Simulation summary

Al(C2H5)Br(ads) → AlBr(ads) + C2H5(ads) on mixed-terminated (Al/Sc) Al3Sc(111) | harmonic transition-state theory on r2SCAN+rVV10//rev-vdW-DF2 (remark: the same calculation in rev-vdW-DF2 missed its lab check on barriers) | log10(k1/s⁻¹), forward step, T = 200 °C: 0.9 | log10(k1/s⁻¹), forward step, T = 300 °C: 2.7 | log10(k1/s⁻¹), forward step, T = 400 °C: 4.1 | 300 °C reverse rate constant per site at unit coverages, log10(k/s⁻¹): 5.0
transfer of one hydrogen atom from adsorbed Mo(NH3)F to the Mo/N-terminated β-Mo2N(001) surface to leave adsorbed Mo(NH2)F | rev-vdW-DF2 (remark: this method puts whole depositions too far uphill) | reaction energy for separately adsorbed reactants and products: -1.14 eV
gaseous ReF4, name: rhenium tetrafluoride | ωB97M-V//ωB97X-D3(BJ) (remark: a ground state's spin is unsure) | ΔE_relax (anion, neutral geometry → anion geometry): -0.07 eV
TiSi2 (Fddd, no. 70), Cl_Si, with a the shortest axis and c the longest | RPBE (remark: not checked against measurements) | formation energy above that of the most favorable Cl site, at the Ti-rich extreme where the formation energy of a native defect falls to zero: 0.00 eV | formation energy above that of the most favorable Cl site, at the Si-rich extreme where the formation energy of a native defect falls to zero: 0.29 eV | formation energy above that of the most favorable Cl site, for chemical potentials at the middle of their allowed range: 0.00 eV
amorphous WO3 surface bearing 4.1 OH groups per square nanometer, a model of the native oxide on W metal, reaction O-[C3H9Si]* + Hf(NMe2)4 → O-Hf(NMe2)3* + [C3H9Si]NMe2 (Hf(NMe2)4 = tetrakis(dimethylamido)hafnium) at a full inhibitor layer of (dimethylamino)trimethylsilane (bound by SiMe3(NMe2) + H* → SiC3H9* + C2H7N; 2.7 per nm²), 1.46 nm² cell, gas at 10 Pa | transition-state theory on optB88-vdW//r2SCAN+rVV10 (remark: not checked against measurements; a lower path may exist; a surface atom is drawn up, over an unknown barrier; an unconfirmed saddle; one patch of a glass that a learned potential made; with estimated vibrations) | log10 of the net rate per site in s⁻¹ at 150 °C, ignoring competing reactions: -25.7 | log10 of the net rate per site in s⁻¹ at 250 °C, ignoring competing reactions: -21.9 | log10 of the net rate per site in s⁻¹ at 350 °C, ignoring competing reactions: -19.3
O2 on clean Ni(111), coverage 1.20 per nm², reacted: split into 2 × O (on Ni), 1 O-O bond opened | RPBE (remark: the same calculation in r2SCAN+rVV10 missed its lab check; other products may be lower) | reactive adsorption energy from the gas (negative if exothermic): -3.99 eV
Sr4Ti3O10:Hf (Ruddlesden-Popper structure, 1 Hf in place of Ti per 2 f.u.), stress-free, space group C2/m, the ideal Ruddlesden-Popper cell's axes a ≤ b | DFT-LDA (remark: not checked against measurements) | a: 3.868 Å | b-axis length: 3.868 Å | c-axis lattice constant: 28.063 Å | V per formula unit: 209.91 Å^3 | mean metal–anion–metal bridging angle between octahedra: 172.3 degrees
α-quartz SiO2 (P3221, no. 154), H_i-C_O complex, charge -1, C1 symmetry, local vibrational mode: the highest of 2, mainly a stretch of C-H | RPBE at r2SCAN's lattice | harmonic vibrational wavenumber: 3156 1/cm
N2H4* dissociation to NH2NH* + H* on NH/Mo(110) with 7.1 NH species/nm², 1.12 nm² cell | optB88-vdW//rev-vdW-DF2 (remark: the same calculation in rev-vdW-DF2 missed its lab check on clean surfaces' barriers; the layer rearranges into a lower form than its reference; the layer has a lower arrangement that the search missed; the layer rearranges into a higher form than its reference, and a lower one may exist; the search may have missed a lower arrangement of the layer) | Ea,rev (from separately adsorbed products): 1.84 eV
the reaction Rh(CH2CHCHCH2)(Cp)* + O* → Rh(CH2CHCCH2)(Cp)* + OH* on Rh(111) | rev-vdW-DF2 (remark: this method puts whole depositions too far uphill) | reaction energy for separately adsorbed reactants and products: -0.34 eV
AlSb (F-43m), As on Al's site | HSE06 hybrid DFT | minimum As–Sb interatomic distance in charge state +2: 2.71 Å | off-centre displacement of the As atom at charge +2: 0.05 Å
C2H2 adsorbed on Si-terminated TaSi2(10-12) | detailed balance with unit sticking on RPBE//rev-vdW-DF2 (remark: the same calculation in rev-vdW-DF2 missed its lab check on binding energies) | log10 of the desorption rate constant in s⁻¹ at 200 °C: -3.1 | log10 of the desorption rate constant in s⁻¹ at 300 °C: 0.4 | log10 of the desorption rate constant in s⁻¹ at 400 °C: 2.9
HCOOH adsorbed on Co(0001) precovered with 1 ML H in fcc hollows, coverage 1.19 per nm², intact | r2SCAN+rVV10 (remark: at best metastable, as a reacted form is lower in r2SCAN+rVV10) | q_ads (Bader, net): -0.02 e | change in work function on adsorption (ΔΦ): -0.16 eV | absolute Hirshfeld spin moment of the adsorbate: 0.00 Bohr magnetons
reaction Ni(iPr-amd)2* → Ni(CH3CH(CH2)NC(CH3)NCH(CH3)CH3)(iPr-amd)* + H* on Al/Ni-terminated NiAl(110) precovered with 21.9 Ni per nm², 1.64 nm² cell, iPr-amd: N,N'-diisopropylacetamidinate | r2SCAN+rVV10//rev-vdW-DF2 (remark: the same calculation in rev-vdW-DF2 missed its lab check on clean surfaces' barriers; the barrier may be far too high, as the path may not begin at the reactant's lowest pose; may include the slab's own magnetism; the clean surface was searched harder than the layer; it binds differently on the clean surface) | coverage-induced shift of the transition-state energy from its clean-surface value, both relative to the gas phase: -1.69 eV
reduced-density amorphous InGaZnO4 (ρ = 4.75 g cm⁻³), O atom (bonded to 2 In and 1 Zn; 2.78 Å from the defect) at an O vacancy holding two H (charge 0; as two H on metals; the missing O was bonded to 2 In, 1 Ga and 1 Zn; nearest metals Zn at 2.0 Å, Ga at 2.4 Å, In at 2.5 Å, In at 2.5 Å and Ga at 3.3 Å) | r2SCAN meta-GGA (remark: not checked against measurements; a learned potential made the glass; with the core hole its sign may differ) | initial-state O 1s core-level binding energy shift relative to the O average in the defect-free film: -0.53 eV | initial-state chemical shift of the O 1s XPS binding energy from the same atom's defect-free value: 0.05 eV
Sc-doped tetragonal (P42/nmc) Hf0.5Zr0.5O2 with Sc on 12.5% of cation sites and compensating vacancies on 3.12% of O sites, clamped to the polar phase's (111) plane at -2% biaxial strain, in its own lowest orientation, one quasi-random Hf14Zr14Sc4O62 cell | DFT-LDA (remark: not checked against measurements) | tr(ε∞)/3: 5.33
ordered Hf0.5Zr0.5O2 (Pc, no. 7), H_i-Mg_Hf complex, polar orthorhombic phase, Hf and Zr in alternate (001) planes, charge -1 | r2SCAN meta-GGA | Bader charge of one Zr atom 3.1 Å from the defect center: 2.65 e | Bader charge of one O atom 3.1 Å from the defect center: -1.35 e | Bader charge of one Hf atom 3.1 Å from the defect center: 2.63 e | Bader charge of one Zr atom 3.2 Å from the defect center: 2.65 e | Bader charge of one Hf atom 3.2 Å from the defect center: 2.65 e | Bader charge of one O atom 3.3 Å from the defect center: -1.35 e
clean Ir(111) single-crystal surface, ordered monolayer of the phosphonic acid C12H27O3P (R-PO(OH)2 → RPO3H* + ½ H2, R = dodecyl) | optB88-vdW on rev-vdW-DF2 geometries (remark: this kind of calculation missed its lab check) | packing density with the lowest energy per molecule among 3.93, 4.49 and 5.24: 3.93 molecules/nm²
Si (Fd-3m, no. 227), He in an interstitial site at the intrinsic (111) stacking fault, charge 0 | r2SCAN (VASP) | Bader charge on He at the most stable fault site: -0.1 e | closest helium–silicon contact at the energetically preferred site inside the fault: 2.550 Å | QTAIM charge of He at a site remote from the fault: -0.1 e | d_min(He–Si) far from the fault: 2.401 Å | ΔV_rel at a site remote from the fault plane: 4.2 Å^3
α-AlF3, Ti_i | r2SCAN meta-GGA | minimum Ti–F interatomic distance in charge state +3: 1.98 Å | minimum Ti–F interatomic distance in charge state +2: 2.11 Å | minimum Ti–F interatomic distance in charge state +1: 2.18 Å | minimum Ti–F interatomic distance in charge state 0: 2.17 Å | minimum Ti–F interatomic distance in charge state -1: 2.09 Å | minimum Ti–F interatomic distance in charge state -2: 2.09 Å
Ge(100)-(2×1), with one Cl on each dimer atom, etch step (*Ge)2(*GeCl)GeCl + H(g) → (*Ge)2GeHCl + *GeCl• (H• breaking the Ge-Ge dimer bond), 1.28 nm² cell | HSE06-D3(BJ)//r2SCAN+rVV10 (remark: not checked against measurements; the radical is already chemically bound) | E_ads before reaction (negative = bound): -0.38 eV
ZrSiO4 (I41/amd, no. 141), La_Zr, in its lowest form at each charge | HSE06 hybrid DFT (remark: the supercell may bias an open shell's anisotropy; not checked against measurements) | strain derivative of the defect formation energy, dE_f/dε, for biaxial tension in the (001) plane, q = +1, EF at the VBM: -305 meV/% | rate of change of the formation energy with uniaxial-stress tensile strain along [100], q = +1, Fermi energy at the valence band edge, lowest value over orientations: -151 meV/% | max. dE_f/dε over orientations (uniaxial stress ∥ [100], tensile ε > 0, q = +1, EF = E_VBM): -141 meV/%
HfN (Fm-3m, no. 225), Co_i | optB86b-vdW on r2SCAN geometries (remark: not checked against measurements; it pushes an atom of N off its site) | E_sol(Co) vs. bulk Co: 6.44 eV
gas-phase reaction Mo(CO)5 + Si(OH)(NH2)3 → MoH(OSi(NH2)3)(CO)5, second reactant: a molecular model of a silanol on nitride; surface modeled: silicon nitride | PW6B95-D3(BJ)//ωB97X-D3(BJ) (remark: not checked against measurements; the pair has a much lower bound form, so the molecule may stay on the site instead; the product's new H bridges the metal and a ligand's carbon) | ΔHr(T = 298 K): 35.4 kJ mol⁻¹
amorphous Si3N4 with 4.3 NH2 and 4.3 NH per 100 Å² of surface, reaction [C2H3O2]* + Ru(C6H6)(chd) → [C2H3O2]Ru(C6H6)* + chd (Ru(C6H6)(chd) = (benzene)(1,3-cyclohexadiene)ruthenium) at a full inhibitor layer of acetic acid (bound by AcOH + NH2* → C2H3O2* + NH3; 4.3 per nm²), less one molecule per cell,, 1.16 nm² cell, gas at 10 Pa | transition-state theory on rev-vdW-DF2//r2SCAN+rVV10 (remark: not checked against measurements; from a constrained structure, not a true saddle; its edge-sharing tetrahedra may be unusually reactive; one patch of a glass that a learned potential made; the slab has a lower form; the true top may be higher; with estimated vibrations) | log10 of the net rate per site in s⁻¹ at 150 °C, ignoring competing reactions: -26.9 | log10 of the net rate per site in s⁻¹ at 250 °C, ignoring competing reactions: -21.9 | log10 of the net rate per site in s⁻¹ at 350 °C, ignoring competing reactions: -18.5
bare Cu2O(111), ordered monolayer of the thiol C11H24OS (R-SH → RS* + H*, R = 11-hydroxyundecyl, H* on a surface anion), 4.84 molecules per nm², 3 per cell | rev-vdW-DF2 (remark: this kind of calculation missed its lab check; a non-stoichiometric surface may be more stable; the molecules pull a cation off the surface, and may etch it) | monolayer height, measured from the uncoated surface's highest atom to the molecules' highest atom with H omitted: 14.6 Å
a-Al2O3 with a surface OH coverage of 7.2 per nm², tetrakis(dimethylamido)molybdenum adsorbed, 1.11 nm² cell | r2SCAN+rVV10 (remark: a lower, reacted state exists; a structure isn't fully relaxed; one patch of a glass that a learned potential made; the slab has a lower form) | Δμ per cell on adsorption (positive for positive end outward): 0.63 e Å | zero-point vibrational energy correction to E_ads: 0.18 eV | adsorption entropy ΔS_ads at 250 °C and 1 bar, harmonic approximation: -267 J/(mol K)
aqueous complexation of [Ag(H2O)5]⁺ by C3H2O4²⁻ yielding [Ag(C3H2O4)(H2O)2]⁻ + 3 H2O, ligand, in any protonation state: malonate | r2SCAN-D4/SMD//B3LYP-D4 with no outer waters (remark: the same calculation in ωB97M-V/SMD missed its lab check; the method's mean absolute error on like measurements is 8.8 log units; a structure keeps a stray imaginary mode) | lg K for complex formation at 25 °C: 7.8
bare W(110), Si atom (in ClSi; bonded to Cl, and to 4 W of the surface) of reacted Si2Cl6 (split into ClSi (on W), Cl2Si (on W) and 3 × Cl (on W)), coverage 0.88 per nm² | PBEsol ΔSCF on r2SCAN+rVV10 geometries (remark: its lab check passed, but had no case like this; other products may be lower) | EB(Si 2p3/2) (EF = 0, calibrated to one experimental line): 99.69 eV
a-Si2N2O, reaction Si-N + HBr → Si-Br + H-N of one molecule with one Si-N bond, lowest found in a search over such bonds | r2SCAN on r2SCAN+rVV10 geometries (remark: barely checked against measurements; a learned potential made the glass; probably about 0.2 eV too low, to judge by coupled cluster on molecules; the molecule may have easier ways to react; the attacked bond doesn't fully break) | ETS (vs. free gas + empty glass): 1.07 eV
AlP (F-43m), B on Al's site at the intrinsic stacking fault on (111), charge 0 | HSE06 on r2SCAN geometries (VASP) (remark: not checked against measurements) | E_seg at the site nearest the fault plane, negative for binding: 0.026 eV | E_seg at the most stable site near the fault, negative for binding: -0.014 eV
aqueous cleavage of the Si-N bond of Si(OH)-NH at a corner of the cage Si4(NH)6, whose other corners bear H (a cluster model of silicon nitride) by acid hydrolysis with H3O⁺, 3 further explicit waters, etchant at 1 mol/L, associative path | r2SCAN-D4/SMD//B3LYP-D4 (remark: this method missed its lab check) | Gibbs free energy of the reactant complex relative to the separated reactants at 25 °C: -21.2 kJ mol⁻¹ | G(TS1) − G(separated reactants) for Si–O formation at 25 °C: 0.8 kJ mol⁻¹ | Gibbs free energy of the intermediate (adduct) relative to the separated reactants at 25 °C: -15.5 kJ mol⁻¹ | ΔGPC relative to isolated reactants (T = 25 °C): -130.3 kJ mol⁻¹